Q: What does rev-vdW-DF2 give for InSbSeTe2 [R-3m, no. 166] (R-3m site ordering, fraction of unlike pairs = 0%)?
A: The relative energy taking the R-3m atomic ordering with 33% unlike-species pairs as zero is 1.469 meV atom⁻¹.